isolated Zr adatom on Ir(100); r²SCAN+rVV10; adatom–surface-atom exchange energy: 0.349 eV
single Cu adatom on Al(111) with Ag in a quarter of its top layer; r²SCAN+rVV10 (remark: the added element's arrangement is assumed); adatom–surface-atom exchange energy: -0.333 eV